CuAu-ordered GaInSb2; PBEsol+D3 (remark: doubtful: it includes the strain energy of another functional's geometry); energy of mixing from GaSb and InSb in the F-43m structure 16.87 meV/atom